Calculated properties

- clean Cr2O3(01-12), reaction Cr(hfac)2* + Hhfac(g) → Cr(hfac)3* + H* (on O) at a top Cr atom (originally bonded to 5 O), 1.32 nm² surface cell: RPBE//r2SCAN+rVV10 (remark: not checked against measurements; a state may be metastable; crowded by its periodic images) reaction energy of ligand uptake 0.83 eV